Simulation summary

[r2SCAN+rVV10] zincblende MgSe in F-43m, point defect Ni_Mg, 1 out of 27 (remark: doubtful: the run may have ended in a false, metastable or unconverged electronic or spin state): energy of substitution = 3.4 eV